Calculated properties

With r²SCAN, we obtain for Ca2 La2 Ni1 O8 (P21/c, No. 14) a mass per unit volume of 5.42 g cm⁻³, an E_hull (compound itself excluded from the hull) of 30 meV/atom and a cohesive energy Ec of 5.68 eV/atom.
With r²SCAN, we obtain for Bi5 Nb2 O12 (C2/m, No. 12) a cell volume per atom of 14.9 Å3/atom.
With r²SCAN, we obtain for Ga2 Hf1 Se4 (R3m, No. 160) a mass per unit volume of 5.78 g cm⁻³, an E_hull (compound itself excluded from the hull) of 0 meV/atom and a cohesive energy Ec of 4.23 eV/atom.
With a learned potential, on slabs that it relaxed and DFT didn't, we obtain for Ge2 K1 La1 S6 Se2 Sr2 (P21/m, No. 11) an average surface energy of the equilibrium crystal shape from slabs relaxed with a machine-learned potential rather than DFT of 0.34 J/m^2, a fractional contribution of the dominant facet family to the Wulff surface area, using MLFF-relaxed rather than DFT-relaxed slabs of 40 %, an equilibrium morphology flatness from MLFF-optimised slabs without DFT re-optimisation of 1.73, an equilibrium crystal shape (ECS) elongation from MLFF-relaxed slabs without DFT relaxation of 1.48 and a Wulff particle sphericity Ψ (surface slabs relaxed by a machine-learning force field, not DFT) of 0.81.